Computed values

| Crystal | Space group | Functional | Lowest optical phonon at the zone centre (negative if imaginary) [cm⁻¹] |
|---|---|---|---|
| Mn₂Mo | P6₃/mmc | SevenNet-0 (machine-learned potential) | 86.54 |
| MoPt₄Ni₃ | I4/mmm | PET-OMat-S (machine-learned potential) | 78.30 |
| SrZn5Se6 | C2/m | PET-OMat-S (machine-learned potential) | -48.73 |
| LuScSi₂ | Amm2 | PBEsol | 153.5 |